First-principles data

1. orthorhombic PtRu5 (space group Pmmn, orthorhombic), +1.5% biaxial strain in the (001) plane: r2SCAN cell parameter a 2.765 angstrom, b lattice parameter 13.12 angstrom, cell parameter along the c axis 4.665 angstrom, D_calc 13.74 g/cm^3, average nearest-neighbor distance 2.648 angstrom, shortest Ru nearest-neighbour distance 2.611 angstrom
2. BiF3 (space group Pnma): HSE06@PBE calculated minimum direct energy gap 6.769 eV
3. rhombohedral TlErSe2 (space group R-3m, rhombohedral): PBEsol DOS within ~0.2 eV of E_F 0.948 states/eV per atom, avg. Fermi velocity v_F 0.907 10⁵ m/s, electron spin polarization in an energy window around E_F -75.19 %, maximum site-projected spin moment 2.660 μB
4. trigonal ZnCd5S3Se3 (space group P3m1, trigonal): HSE06@PBE calculated E_gap 1.49 eV
5. orthorhombic Ti3SrBa2O9 (space group Pmm2, orthorhombic): PBEsol (remark: doubtful: the cell's symmetry or starting geometry may have kept it from a lower structure) reciprocal of the direction-averaged inverse hole effective mass 1.221 mₑ
6. orthorhombic CsB2C6 (space group Amm2, orthorhombic): PBE longest C–neighbour distance in the first coordination sphere 1.538 angstrom
7. HfTaC2 (space group P-4m2): PET-OMat-S (machine-learned potential) (remark: without LO-TO splitting) highest Γ-point phonon frequency 709 cm-1
8. tetragonal ordered Ba0.5Ca0.5NbO3 (space group P4/mmm, tetragonal): SevenNet-l3i5 (machine-learned potential) lowest zone-centre optic mode frequency (negative when imaginary) -98.85 cm-1
9. Na3In2CoO6 (space group C2/m): LAK (remark: doubtful: it includes the strain energy of another functional's geometry) formation enthalpy -1.87 eV/atom
10. ordered W0.5Mo0.5Te2, 2D form: PBE+U valence band maximum below the vacuum level 4.82 eV
11. Ge2Sb2Se2Te3 (space group Cm): PBEsol volume per atom 27.9 A^3/atom
12. trigonal Sn3CGe2 (space group P3m1, trigonal): PET-OMat-S (machine-learned potential) volume per atom 25.3 A^3/atom
13. wurtzite AlP (space group P63mc), at 3 GPa: PBEsol lowest zone-centre optic mode frequency (negative when imaginary) 91.52 cm-1, mean high-frequency relative permittivity 8.393 [experiment: AlP (F-43m) at ambient pressure: electronic permittivity = 7.5 (300 K)]
14. PdCoOSe (space group R3m), -1.5% uniaxial strain along [0001]: r2SCAN DOS within ~0.2 eV of E_F 0.388 states/eV per atom, avg. Fermi velocity v_F 3.097 10⁵ m/s
15. HfSnO4 (space group P-4m2): mBJ CBM effective mass 0.38 mₑ
16. rhombohedral Co17Th2, +1.5% uniaxial strain along [11-20]: PBEsol DOS within ~0.4 eV of E_F 1.231 states/eV per atom, electron spin polarization in an energy window around E_F -58.38 %, maximum site-projected spin moment 1.608 μB, energy relative to the unstrained structure 1.828 meV per atom, axial stress under uniaxial loading (tensile positive) 3.185 GPa